Relaxed structures from a DFT study of these cases:
- tris(cyclopentadienyl)lanthanum adsorbed on a full inhibitor layer of (dimethylamino)trimethylsilane (bound by SiMe3(NMe2) + H* → SiC3H9* + C2H7N; 2.8 per nm²) on amorphous SiO2 with 4.1 OH per nm²
- the reaction O-[C3H9Si]* + LaCp3 → O-La(C5H5)2* + [C3H9Si]C5H5 (LaCp3 = tris(cyclopentadienyl)lanthanum) at a full inhibitor layer of (dimethylamino)trimethylsilane (bound by SiMe3(NMe2) + H* → SiC3H9* + C2H7N; 2.8 per nm²) on amorphous SiO2 with 4.1 OH per nm²
- the reaction O-H* + LaCp3 → O-La(C5H5)2* + CpH (LaCp3 = tris(cyclopentadienyl)lanthanum) at a full inhibitor layer of (dimethylamino)trimethylsilane (bound by SiMe3(NMe2) + H* → SiC3H9* + C2H7N; 2.8 per nm²) on amorphous SiO2 with 4.1 OH per nm²
- tris(cyclopentadienyl)lanthanum adsorbed on a full inhibitor layer of (dimethylamino)trimethylsilane (bound by SiMe3(NMe2) + H* → SiC3H9* + C2H7N; 2.8 per nm²), less one molecule per cell, on amorphous SiO2 with 4.1 OH per nm²
- the reaction O-H* + LaCp3 → O-La(C5H5)2* + CpH (LaCp3 = tris(cyclopentadienyl)lanthanum) at a full inhibitor layer of (dimethylamino)trimethylsilane (bound by SiMe3(NMe2) + H* → SiC3H9* + C2H7N; 2.8 per nm²), less one molecule per cell, on amorphous SiO2 with 4.1 OH per nm²
- the reaction O-[C3H9Si]* + LaCp3 → O-La(C5H5)2* + [C3H9Si]C5H5 (LaCp3 = tris(cyclopentadienyl)lanthanum) at a full inhibitor layer of (dimethylamino)trimethylsilane (bound by SiMe3(NMe2) + H* → SiC3H9* + C2H7N; 2.8 per nm²), less one molecule per cell, on amorphous SiO2 with 4.1 OH per nm²

They can include metastable forms and reference structures, such as a clean host or a free molecule. Learned potentials proposed many of the starting structures, and made any amorphous part.

A slab (C27H59LaO60Si33), relaxed in r2SCAN+rVV10 with the first 34 atoms held:
180
Lattice="12.0481 0 0 -0.1842 12.0409 0 0 0 30" pbc="T T F"
H 6.495 8.504 6
H 1.397 2.37 6.221
H 5.891 4.253 6.189
H 11.44 11.547 6.236
O 0.269 11.591 6.618
O 0.771 2.226 6.933
O 8.161 3.645 7.092
H 10.633 4.226 7.212
Si 6.606 3.958 7.436
Si 6.571 8.685 7.449
Si 0.771 0.764 7.654
O 7.192 10.182 7.744
H 2.94 4.14 7.884
Si 9.444 3.98 8.027
O 5.941 2.668 8.148
O 7.549 7.546 8.092
O 5.076 8.57 8.086
O 2.237 0.405 8.21
O 6.488 5.182 8.481
O 9.145 0.083 8.704
O 11.695 0.874 8.784
O 9.067 5.368 8.81
O 3.884 10.753 8.875
O 9.703 2.679 8.951
Si 7.654 6.183 8.968
Si 7.948 10.878 9.001
Si 3.326 0.06 9.346
Si 10.2 1.178 9.301
Si 4.285 9.267 9.312
O 8.806 9.659 9.647
O 2.968 8.441 9.835
O 6.863 11.426 10.101
O 5.329 9.28 10.562
O 2.308 11.819 10.685
Si 3.008 4.296 9.329
O 3.023 5.892 9.457
O 4.473 1.161 9.663
Si 5.358 2.517 9.658
O 4.373 3.741 9.991
O 1.795 3.596 10.149
O 7.289 6.459 10.512
Si 2.854 7.018 10.572
O 6.549 2.645 10.757
O 10.338 1.098 10.909
Si 9.211 9.491 11.214
O 1.413 6.767 11.276
O 10.685 10.033 11.516
O 11.751 3.25 11.587
O 4.142 7.032 11.576
Si 1.319 3.308 11.676
O 9.018 7.971 11.696
Si 7.109 11.483 11.718
O 9.052 3.179 11.769
Si 10.457 2.355 11.941
Si 7.684 7.085 11.933
Si 4.98 8.395 11.912
Si 7.603 2.467 11.969
Si 1.998 0.288 12.13
O 7.901 0.883 12.066
O 8.192 10.37 12.097
O 1.995 1.92 12.214
O 0.307 11.846 12.377
O 6.421 7.965 12.524
O 1.748 4.565 12.639
Si 1.197 6.102 12.749
Si 11.392 10.643 12.837
O 5.901 11.242 12.776
O 4.015 9.245 12.883
O 8.011 5.964 13.031
O 2.739 11.592 13.243
O 10.688 1.844 13.449
O 7.055 2.875 13.44
O 11.749 6.072 13.37
O 0.227 9.401 13.389
O 1.956 7.198 13.692
Si 3.359 10.268 13.95
O 10.332 11.3 13.897
Si 1.148 8.468 14.35
Si 5.901 11.354 14.418
Si 10.189 0.748 14.529
Si 8.367 6.177 14.608
O 9.749 7.021 14.738
H 6.697 7.628 14.716
O 6.054 0.872 14.821
O 8.631 1.126 14.816
Si 7.242 1.96 14.781
H 4.259 3.594 14.847
H 5.144 5.124 14.907
Si 11.271 6.507 14.887
O 2.303 9.464 14.879
H 1.911 1.019 15.012
O 4.506 10.75 14.962
O 7.091 10.549 15.135
O 7.148 7.009 15.301
O 8.684 4.809 15.357
O 0.128 7.784 15.399
C 4.628 4.378 15.515
H 1.279 2.548 15.624
H 8.022 4.164 15.663
O 10.924 0.87 15.944
C 1.613 1.549 15.919
O 11.479 5.3 15.909
H 3.754 4.856 15.969
H 0.103 10.333 16.008
O 7.041 2.918 16.066
H 9.181 8.59 16.331
H 9.858 10.21 16.343
H 2.506 1.659 16.536
Si 7.46 10.316 16.749
Si 0.268 0.634 16.821
Si 5.728 3.662 16.831
C 9.135 9.556 16.83
H 5.93 8.337 16.92
C 0.419 10.847 16.915
H 1.483 10.652 17.057
H 4.576 1.525 17.211
H 10.165 2.889 17.262
H 8.439 0.555 17.377
H 7.068 5.682 17.422
C 6.135 9.227 17.512
H 6.694 0.408 17.632
H 1.387 3.747 17.617
Si 11.341 5.073 17.556
H 5.207 9.798 17.628
H 9.074 4.19 17.722
H 4.224 6.774 17.651
H 2.223 8.547 17.736
H -0.127 10.39 17.744
C 7.462 11.919 17.698
C 4.825 2.39 17.828
C 10.06 3.769 17.899
H 9.451 9.424 17.868
C 6.491 4.926 17.956
H 1.67 5.455 17.966
H 9.747 6.902 18.032
C 0.993 4.617 18.143
H 11.412 7.506 18.081
H 3.891 2.803 18.221
C 10.768 6.664 18.343
H 3.786 11.642 18.28
H 5.713 5.441 18.516
C 3.585 6.958 18.504
C 2.526 7.897 18.546
H 6.529 8.89 18.481
C 0.034 1.207 18.57
H 5.411 2.043 18.68
H -0.026 2.283 18.693
H 7.144 4.432 18.681
H 7.633 11.685 18.754
H 10.106 3.445 18.942
H 11.178 0.762 18.996
H 0.886 0.851 19.158
H 1.017 4.407 19.215
C 3.68 11.481 19.344
H 10.767 6.566 19.432
H 1.619 10.678 19.509
C 3.63 6.293 19.746
C 1.92 7.808 19.815
H 4.313 5.508 20.036
C 2.532 10.987 19.991
H 5.828 0.124 20.163
H 7.058 6.637 20.238
H 1.074 8.384 20.159
La 4.483 8.943 20.302
H 7.993 9.155 20.28
C 4.656 11.76 20.336
C 2.611 6.829 20.563
C 6.785 7.403 20.95
C 7.268 8.735 20.964
C 2.796 10.941 21.378
H 2.376 6.516 21.571
C 4.102 11.437 21.59
C 5.914 7.249 22.047
C 6.692 9.4 22.064
H 2.104 10.623 22.145
H 5.393 6.344 22.322
H 6.871 10.426 22.348
H 4.589 11.546 22.547
C 5.842 8.487 22.727
H 5.27 8.688 23.623

A slab (C27H59LaO60Si33), relaxed in r2SCAN+rVV10 with the first 34 atoms held:
180
Lattice="12.0481 0 0 -0.1842 12.0409 0 0 0 30" pbc="T T F"
H 6.495 8.504 6
H 1.397 2.37 6.221
H 5.891 4.253 6.189
H 11.44 11.547 6.236
O 0.269 11.591 6.618
O 0.771 2.226 6.933
O 8.161 3.645 7.092
H 10.633 4.226 7.212
Si 6.606 3.958 7.436
Si 6.571 8.685 7.449
Si 0.771 0.764 7.654
O 7.192 10.182 7.744
H 2.94 4.14 7.884
Si 9.444 3.98 8.027
O 5.941 2.668 8.148
O 7.549 7.546 8.092
O 5.076 8.57 8.086
O 2.237 0.405 8.21
O 6.488 5.182 8.481
O 9.145 0.083 8.704
O 11.695 0.874 8.784
O 9.067 5.368 8.81
O 3.884 10.753 8.875
O 9.703 2.679 8.951
Si 7.654 6.183 8.968
Si 7.948 10.878 9.001
Si 3.326 0.06 9.346
Si 10.2 1.178 9.301
Si 4.285 9.267 9.312
O 8.806 9.659 9.647
O 2.968 8.441 9.835
O 6.863 11.426 10.101
O 5.329 9.28 10.562
O 2.308 11.819 10.685
Si 3.006 4.3 9.327
O 3.013 5.895 9.459
O 4.469 1.164 9.663
Si 5.352 2.52 9.653
O 4.371 3.746 9.988
O 1.796 3.592 10.142
O 7.296 6.452 10.517
Si 2.844 7.02 10.575
O 6.547 2.651 10.744
O 10.332 1.101 10.909
Si 9.213 9.492 11.216
O 1.4 6.767 11.276
O 10.688 10.028 11.535
O 11.746 3.26 11.557
O 4.135 7.031 11.578
Si 1.314 3.308 11.665
O 9.013 7.973 11.7
Si 7.113 11.488 11.717
O 9.044 3.193 11.75
Si 10.45 2.374 11.922
Si 7.677 7.089 11.94
Si 4.975 8.396 11.907
Si 7.597 2.479 11.956
Si 2 0.285 12.134
O 7.891 0.895 12.064
O 8.203 10.383 12.096
O 1.99 1.92 12.207
O 0.306 11.851 12.379
O 6.416 7.977 12.518
O 1.731 4.563 12.634
Si 1.176 6.098 12.75
O 5.913 11.231 12.78
O 4.007 9.257 12.86
Si 11.385 10.659 12.854
O 7.984 5.988 13.064
O 2.732 11.596 13.263
O 10.685 1.887 13.435
O 7.037 2.903 13.417
O 11.732 6.062 13.386
O 0.219 9.428 13.433
O 1.937 7.193 13.689
Si 3.368 10.264 13.949
O 10.324 11.348 13.896
Si 1.146 8.464 14.363
Si 5.915 11.359 14.42
Si 10.174 0.801 14.516
Si 8.329 6.239 14.641
H 4.216 3.649 14.711
O 9.732 7.053 14.74
O 6.038 0.884 14.791
O 8.615 1.178 14.794
H 1.566 1.841 14.759
Si 7.212 1.989 14.759
H 6.712 7.765 14.762
H 5.108 5.163 14.908
Si 11.247 6.519 14.896
O 2.336 9.425 14.871
O 4.53 10.728 14.956
O 7.129 10.604 15.153
O 7.133 7.109 15.327
C 4.554 4.388 15.443
O 8.599 4.886 15.433
O 0.123 7.78 15.41
H 0.834 3.184 15.632
H 0.714 10.964 15.56
H 7.924 4.233 15.691
C 1.355 2.231 15.758
O 10.899 0.955 15.934
H 3.662 4.852 15.875
O 11.404 5.315 15.935
O 6.962 2.944 16.039
H 2.316 2.426 16.235
H 9.373 8.784 16.214
H 10.054 10.404 16.306
C 0.865 11.341 16.569
Si 0.328 0.999 16.698
Si 7.64 10.472 16.74
Si 5.589 3.607 16.775
C 9.327 9.728 16.756
H 1.942 11.336 16.756
H 4.43 1.417 17.045
H 8.705 0.697 17.295
H 10.059 2.93 17.286
H 6.317 8.404 17.261
H 0.398 10.633 17.258
H 2.775 9.069 17.416
H 6.955 0.649 17.517
H 6.797 5.651 17.5
C 7.874 0.072 17.623
Si 11.178 5.147 17.583
H 4.285 6.865 17.555
C 4.661 2.277 17.679
C 6.404 9.411 17.67
H 5.421 9.896 17.664
H 1.282 3.928 17.843
H 8.937 4.193 17.771
H 9.638 9.545 17.788
C 9.94 3.802 17.93
H 9.539 6.986 17.862
C 6.263 4.835 17.991
H 3.718 2.683 18.058
H 1.457 5.67 18.062
H 11.195 7.579 18.088
C 2.798 8.371 18.242
C 0.816 4.813 18.277
C 10.519 6.743 18.282
C 3.598 7.204 18.318
C 0.109 1.337 18.513
H 5.221 1.927 18.548
H 5.456 5.273 18.578
H 6.945 4.344 18.691
H 6.808 9.343 18.69
H 7.831 11.914 18.69
H 11.9 2.357 18.777
H 11.383 0.675 18.912
H 1.046 1.086 19.021
H 10.01 3.473 18.97
H 2.949 11.534 19.08
H 5.581 12.017 19.286
H 0.797 4.69 19.363
H 10.399 6.652 19.366
C 2.018 8.438 19.411
C 3.311 6.558 19.537
H 7.557 6.999 19.648
H 1.303 9.212 19.652
H 3.719 5.62 19.881
C 3.547 11.431 19.974
C 4.934 11.682 20.082
C 2.347 7.33 20.224
La 4.703 8.876 20.324
C 7.089 7.319 20.568
H 5.742 5.622 21.047
H 8.068 9.284 20.976
H 1.901 7.084 21.179
C 3.087 11.012 21.24
C 6.133 6.594 21.303
C 7.355 8.524 21.267
C 5.329 11.428 21.411
H 2.069 10.757 21.496
H 6.328 11.533 21.807
C 4.189 11.003 22.126
C 5.792 7.351 22.447
C 6.565 8.534 22.433
H 5.101 7.052 23.223
H 6.547 9.31 23.183
H 4.156 10.746 23.175

A slab (C12H44O60Si33), relaxed in r2SCAN+rVV10 with the first 34 atoms held:
149
Lattice="12.0481 0 0 -0.1842 12.0409 0 0 0 27.5" pbc="T T F"
H 6.495 8.504 6
H 1.397 2.37 6.221
H 5.891 4.253 6.189
H 11.44 11.547 6.235
O 0.269 11.591 6.618
O 0.771 2.226 6.933
O 8.161 3.645 7.092
H 10.633 4.226 7.212
Si 6.606 3.958 7.436
Si 6.571 8.685 7.449
Si 0.771 0.764 7.654
O 7.192 10.182 7.743
H 2.94 4.14 7.884
Si 9.444 3.98 8.027
O 5.941 2.668 8.148
O 7.549 7.546 8.092
O 5.076 8.57 8.086
O 2.237 0.405 8.21
O 6.488 5.182 8.481
O 9.145 0.083 8.704
O 11.695 0.874 8.784
O 9.067 5.368 8.81
O 3.884 10.753 8.875
O 9.703 2.679 8.951
Si 7.654 6.183 8.968
Si 7.948 10.878 9
Si 3.326 0.06 9.347
Si 10.2 1.178 9.301
Si 4.285 9.267 9.312
O 8.806 9.659 9.647
O 2.968 8.441 9.835
O 6.863 11.426 10.101
O 5.329 9.28 10.562
O 2.308 11.819 10.685
Si 3.009 4.298 9.328
O 3.027 5.894 9.453
O 4.472 1.161 9.663
Si 5.358 2.517 9.658
O 4.372 3.74 9.991
O 1.794 3.604 10.15
O 7.296 6.458 10.514
Si 2.856 7.017 10.57
O 6.546 2.643 10.76
O 10.334 1.097 10.91
Si 9.209 9.49 11.215
O 1.412 6.767 11.269
O 10.681 10.045 11.51
O 11.748 3.251 11.583
O 4.143 7.03 11.575
Si 1.316 3.312 11.675
O 9.019 7.97 11.704
Si 7.107 11.48 11.719
O 9.048 3.178 11.77
Si 10.454 2.356 11.94
Si 7.685 7.08 11.94
Si 4.98 8.395 11.912
Si 7.599 2.467 11.974
Si 1.998 0.293 12.127
O 7.893 0.882 12.076
O 8.194 10.371 12.097
O 1.997 1.926 12.212
O 0.304 11.86 12.375
O 6.42 7.963 12.523
O 1.735 4.569 12.643
Si 1.186 6.108 12.743
Si 11.387 10.656 12.83
O 5.9 11.226 12.772
O 4.006 9.241 12.876
O 8.002 5.956 13.039
O 2.741 11.597 13.236
O 10.687 1.852 13.449
O 7.055 2.88 13.445
O 11.733 6.084 13.355
O 0.222 9.411 13.372
O 1.942 7.203 13.69
Si 3.358 10.271 13.943
O 10.333 11.311 13.898
Si 1.139 8.482 14.337
Si 5.909 11.336 14.415
Si 10.187 0.759 14.533
Si 8.339 6.159 14.624
O 9.726 6.998 14.746
O 6.058 0.859 14.802
O 8.635 1.146 14.828
Si 7.235 1.959 14.784
H 4.143 3.162 14.764
H 4.898 4.761 14.775
H 6.68 7.634 14.753
Si 11.258 6.522 14.87
O 2.29 9.477 14.869
H 1.889 0.961 14.951
O 4.507 10.745 14.953
O 7.099 10.541 15.135
O 7.117 6.983 15.314
C 4.422 4.003 15.404
O 8.64 4.798 15.397
O 0.106 7.805 15.38
H 1.291 2.502 15.56
H 7.957 4.185 15.724
H 3.499 4.434 15.801
O 10.928 0.885 15.947
C 1.623 1.504 15.86
O 11.502 5.326 15.903
H 0.08 10.303 16.042
O 6.981 2.901 16.078
H 9.831 10.027 16.232
H 2.537 1.61 16.445
H 9.073 8.459 16.454
Si 0.281 0.622 16.798
Si 5.554 3.479 16.782
C 9.105 9.477 16.833
Si 7.457 10.302 16.76
C 0.377 10.833 16.945
H 5.949 8.342 17.018
H 1.425 10.601 17.143
H 4.618 1.223 17.269
H 6.509 5.714 17.284
H 8.619 0.478 17.364
H 10.226 3.007 17.368
H 6.861 0.502 17.537
H 1.539 3.828 17.518
C 6.095 9.293 17.532
H 5.147 9.837 17.523
Si 11.475 5.157 17.557
C 7.567 11.929 17.666
C 4.806 2.139 17.835
H 1.832 5.546 17.802
H 11.826 10.426 17.762
H 9.201 4.348 17.866
C 6.058 4.903 17.859
H 9.47 9.454 17.862
C 10.184 3.895 18.002
C 1.171 4.709 18.048
H 9.987 7.048 18.132
H 11.666 7.593 18.057
H 3.852 2.489 18.241
H 5.179 5.308 18.368
C 11.017 6.771 18.367
C 0.104 1.247 18.541
H 0.147 2.327 18.645
H 6.765 4.581 18.626
H 6.345 9.072 18.573
H 5.452 1.895 18.68
H 7.662 11.716 18.735
H 11.213 0.898 18.978
H 10.271 3.579 19.044
H 0.92 0.818 19.131
H 1.259 4.521 19.121
H 11.089 6.671 19.454

A slab (C27H59LaO60Si33), relaxed in r2SCAN+rVV10 with the first 34 atoms held:
180
Lattice="12.0481 0 0 -0.1842 12.0409 0 0 0 30" pbc="T T F"
H 6.495 8.504 6
H 1.397 2.37 6.221
H 5.891 4.253 6.189
H 11.44 11.547 6.236
O 0.269 11.591 6.618
O 0.771 2.226 6.933
O 8.161 3.645 7.092
H 10.633 4.226 7.212
Si 6.606 3.958 7.436
Si 6.571 8.685 7.449
Si 0.771 0.764 7.654
O 7.192 10.182 7.744
H 2.94 4.14 7.884
Si 9.444 3.98 8.027
O 5.941 2.668 8.148
O 7.549 7.546 8.092
O 5.076 8.57 8.086
O 2.237 0.405 8.21
O 6.488 5.182 8.481
O 9.145 0.083 8.704
O 11.695 0.874 8.784
O 9.067 5.368 8.81
O 3.884 10.753 8.875
O 9.703 2.679 8.951
Si 7.654 6.183 8.968
Si 7.948 10.878 9.001
Si 3.326 0.06 9.346
Si 10.2 1.178 9.301
Si 4.285 9.267 9.312
O 8.806 9.659 9.647
O 2.968 8.441 9.835
O 6.863 11.426 10.101
O 5.329 9.28 10.562
O 2.308 11.819 10.685
Si 3.037 4.305 9.319
O 3.07 5.9 9.446
Si 5.355 2.504 9.641
O 4.468 1.158 9.658
O 4.388 3.734 10.002
O 1.806 3.608 10.105
O 7.389 6.381 10.587
Si 2.856 7.017 10.561
O 6.594 2.587 10.67
O 10.367 1.119 10.909
O 1.39 6.75 11.218
Si 9.196 9.479 11.218
O 10.636 10.118 11.505
Si 1.351 3.337 11.636
O 11.781 3.306 11.554
O 4.118 7.041 11.594
O 9.079 3.206 11.659
O 9.052 7.954 11.678
Si 7.115 11.48 11.705
Si 10.487 2.412 11.897
Si 7.655 2.455 11.865
Si 4.979 8.399 11.919
Si 7.725 7.075 12.038
Si 1.968 0.314 12.109
O 7.941 0.871 12.068
O 8.153 10.332 12.106
O 1.997 1.943 12.17
O 0.256 11.94 12.355
O 6.421 7.972 12.494
O 1.831 4.593 12.58
Si 1.213 6.107 12.704
O 5.86 11.24 12.697
Si 11.312 10.762 12.823
O 4.002 9.259 12.883
O 2.682 11.606 13.23
H 4.44 2.897 13.324
O 7.077 2.952 13.275
O 10.668 1.975 13.435
O 11.82 5.923 13.421
O 8.046 6.219 13.388
O 0.151 9.535 13.39
O 1.881 7.3 13.604
Si 3.32 10.288 13.93
O 10.244 11.448 13.865
H 5.791 5.418 13.999
C 4.036 2.825 14.336
H 3.067 3.329 14.324
Si 1.054 8.549 14.289
Si 5.872 11.379 14.327
Si 10.141 0.897 14.518
H 4.132 5.74 14.5
H 8.223 9.07 14.518
H 3.867 1.779 14.572
O 8.905 8.392 14.606
O 6.119 0.894 14.658
Si 7.18 2.101 14.658
O 8.62 1.379 14.881
C 5.125 5.469 14.865
Si 8.547 6.821 14.874
O 2.236 9.507 14.853
O 4.472 10.825 14.913
Si 11.543 6.284 15.004
O 7.057 10.575 15.075
H 1.806 0.972 15.219
O 9.979 6.101 15.217
O 0.008 7.826 15.284
H 5.496 6.255 15.516
Si 5.068 3.753 15.573
O 6.64 3.144 15.754
O 10.895 0.989 15.923
H 2.721 7.259 15.949
H 1.429 2.496 16.017
O 0.33 5.382 16.061
C 1.593 1.43 16.189
O 7.689 6.567 16.203
H 11.846 10.298 16.162
H 9.506 10.817 16.448
H 6.187 8.166 16.626
H 8.442 4.357 16.652
H 3.524 5.922 16.745
H 2.488 1.312 16.803
Si 7.139 10.44 16.754
Si 0.106 0.621 16.935
C 2.772 6.694 16.876
H 9.177 2.826 16.96
H 9.297 9.184 17.018
C 0.169 10.819 17.046
H 4.96 9.353 17.059
C 8.932 10.204 17.144
C 4.317 3.468 17.245
H 3.239 3.597 17.195
C 5.997 9.056 17.231
H 1.227 10.575 17.161
H 5.725 0.242 17.298
H 7.403 0.807 17.363
Si 1.156 5.976 17.412
H 4.506 2.424 17.516
C 8.839 3.744 17.47
C 6.558 12.006 17.581
H 10.88 4.665 17.725
H 3.126 7.361 17.664
H 0.21 8.25 17.729
H 11.681 10.411 17.904
H 4.679 4.097 18.054
H 5.118 6.171 18.115
H 1.465 3.604 18.216
C 9.977 4.338 18.213
C 0.147 7.296 18.247
H 9.159 10.549 18.154
H 6.886 2.973 18.341
H 11.141 7.018 18.31
H 6.068 8.811 18.296
C 7.853 3.41 18.536
C 11.704 1.26 18.618
H 11.564 2.339 18.636
La 7.784 6.506 18.56
C 1.385 4.599 18.651
H 6.57 11.852 18.665
H 10.774 0.795 18.959
H 2.3 4.793 19.22
C 5.162 6.306 19.194
H 0.434 1.01 19.344
H 0.509 7.433 19.271
H 10.136 8.911 19.277
H 0.56 4.579 19.366
H 4.159 8.291 19.441
C 9.725 4.261 19.544
C 8.4 3.699 19.745
H 7.593 9.656 19.815
H 5.744 4.265 19.945
C 4.481 7.355 19.876
C 9.421 8.376 19.881
C 5.379 5.26 20.149
C 8.088 8.761 20.166
H 10.395 4.533 20.346
H 10.633 6.68 20.614
C 9.683 7.188 20.591
H 7.939 3.544 20.711
C 7.533 7.807 21.044
C 4.311 6.973 21.205
C 8.516 6.833 21.302
C 4.875 5.69 21.377
H 6.522 7.799 21.421
H 8.39 5.975 21.947
H 3.86 7.576 21.982
H 4.905 5.13 22.302

A slab (C22H53LaO60Si33), relaxed in r2SCAN+rVV10 with the first 34 atoms held:
169
Lattice="12.0481 0 0 -0.1842 12.0409 0 0 0 30" pbc="T T F"
H 6.495 8.504 6
H 1.397 2.37 6.221
H 5.891 4.253 6.189
H 11.44 11.547 6.235
O 0.269 11.591 6.618
O 0.771 2.226 6.933
O 8.161 3.645 7.092
H 10.633 4.226 7.212
Si 6.606 3.958 7.436
Si 6.571 8.685 7.449
Si 0.771 0.764 7.654
O 7.192 10.182 7.744
H 2.94 4.14 7.884
Si 9.444 3.98 8.027
O 5.941 2.668 8.148
O 7.549 7.546 8.092
O 5.076 8.57 8.086
O 2.237 0.405 8.21
O 6.488 5.182 8.481
O 9.145 0.083 8.704
O 11.695 0.874 8.784
O 9.067 5.368 8.81
O 3.884 10.753 8.875
O 9.703 2.679 8.951
Si 7.654 6.183 8.968
Si 7.948 10.878 9.001
Si 3.326 0.06 9.346
Si 10.2 1.178 9.301
Si 4.285 9.267 9.312
O 8.806 9.659 9.647
O 2.968 8.441 9.835
O 6.863 11.426 10.101
O 5.329 9.28 10.562
O 2.308 11.819 10.685
Si 3.043 4.296 9.322
O 3.098 5.893 9.434
Si 5.364 2.5 9.644
O 4.474 1.154 9.661
O 4.393 3.726 10.007
O 1.816 3.605 10.125
Si 2.875 7.01 10.546
O 7.381 6.388 10.575
O 6.609 2.597 10.668
O 10.361 1.112 10.91
O 1.407 6.729 11.187
Si 9.183 9.479 11.22
O 10.636 10.089 11.499
O 11.795 3.268 11.583
O 4.128 7.04 11.588
O 9.094 3.196 11.708
Si 1.363 3.319 11.656
O 9.045 7.958 11.702
Si 7.108 11.493 11.71
Si 10.495 2.379 11.929
Si 7.655 2.463 11.879
Si 4.989 8.395 11.922
Si 7.724 7.061 12.024
Si 1.95 0.301 12.105
O 7.944 0.88 12.066
O 8.135 10.332 12.105
O 2.02 1.929 12.199
O 0.236 11.926 12.336
O 6.429 7.958 12.501
O 1.836 4.578 12.599
Si 1.21 6.091 12.668
O 5.853 11.303 12.715
Si 11.312 10.734 12.815
O 4.032 9.251 12.908
O 2.634 11.561 13.214
O 7.043 2.962 13.279
O 11.773 5.944 13.299
O 8.055 6.134 13.312
O 0.151 9.51 13.398
O 10.687 1.921 13.462
O 1.88 7.261 13.594
H 5.709 5.228 13.7
O 10.222 11.398 13.84
Si 3.299 10.272 13.928
H 4.054 5.464 14.242
H 4.005 2.534 14.256
Si 1.051 8.503 14.287
Si 5.82 11.462 14.345
Si 10.132 0.833 14.528
C 5.093 5.421 14.58
H 8.001 8.868 14.628
O 6.071 0.981 14.696
Si 7.193 2.137 14.674
O 8.607 1.351 14.84
O 8.7 8.23 14.814
Si 11.525 6.218 14.9
Si 8.48 6.612 14.855
O 2.237 9.458 14.855
O 4.405 10.908 14.896
H 5.38 6.389 14.986
O 6.949 10.627 15.143
O 9.974 6.018 15.185
C 3.929 2.822 15.307
O 0.004 7.739 15.258
H 1.829 0.328 15.4
H 2.973 3.346 15.415
O 6.775 3.228 15.798
Si 5.271 4.011 15.777
O 0.366 5.239 15.837
O 10.874 0.844 15.943
H 3.902 1.91 15.9
H 11.184 9.934 15.976
O 7.595 6.072 16.064
H 1.565 1.805 16.311
H 3.205 6.406 16.274
H 4.812 8.924 16.298
C 1.577 0.719 16.389
H 6.228 7.918 16.662
Si 6.724 10.36 16.802
H 2.254 7.767 16.86
C 5.683 8.822 16.947
H 0.653 9.892 16.89
C 11.689 10.305 16.867
Si 11.972 0.12 16.965
H 8.577 1.812 17.029
H 2.381 0.432 17.072
C 2.545 6.738 17.077
H 8.99 9.436 17.128
H 8.96 11.202 17.138
H 10.715 3.365 17.242
Si 1.048 5.65 17.306
H 4.786 11.878 17.251
H 6.501 0.701 17.449
C 8.441 10.306 17.491
H 2.165 3.439 17.621
C 5.066 4.497 17.58
C 5.814 11.785 17.601
H 11.152 9.905 17.728
H 5.37 5.525 17.799
H 11.581 7.544 17.812
C 8.856 2.363 17.908
H 4.015 4.46 17.86
C 9.995 3.178 18.028
H 3.131 6.764 18
H 5.312 8.692 17.966
La 7.962 5.06 18.111
C 1.484 4.073 18.189
H 5.558 3.781 18.257
C 11.823 6.593 18.29
H 0.59 3.486 18.395
H 10.904 6.012 18.389
H 7.427 8.397 18.601
H 8.466 10.32 18.582
C 11.671 0.562 18.745
H 5.788 11.594 18.679
H 10.63 0.396 19.032
H 11.921 1.587 19.01
C 8.184 2.353 19.15
H 1.956 4.298 19.15
H 0.126 6.804 19.305
C 7.493 7.592 19.305
H 0.063 11.935 19.348
H 7.286 1.798 19.385
C 10.044 3.654 19.366
H 5.389 6.906 19.509
H 10.812 4.278 19.798
C 6.433 6.793 19.766
H 9.662 7.579 19.793
C 8.682 7.143 19.921
C 8.936 3.126 20.054
C 6.966 5.84 20.67
C 8.349 6.079 20.782
H 8.692 3.293 21.092
H 6.402 5.093 21.212
H 9.038 5.54 21.412
